Computed values

According to PBEsol, neutral Al on the Bi site (site 2 of 2) in Bi2FeAlO6 (No. 146) (40 atoms per supercell) (remark: not the ground state) has an average outward relaxation of the first-neighbor shell around the defect of -0.281 Å and a displacement d_max of the most displaced host atom of 0.464 Å.
According to PBEsol, the neutral N vacancy (site 2 of 8) in SiGe5N8 (No. 6) (28 atoms per supercell) has an average outward relaxation of the first-neighbor shell around the defect of -0.122 Å and a displacement d_max of the most displaced host atom of 0.313 Å.